Simulation summary

We ran DFT (PBEsol) on Ni-for-Al substitution at the Σ5 (310)[001] symmetric tilt grain boundary in RhAl of CsCl type (one solute atom per 0.84 nm²) (remark: not checked against measurements) and found that its Rice-Wang change in the work of separation per solute atom (negative if embrittling) (solute at its most stable site on either fracture surface) is 0.81 eV.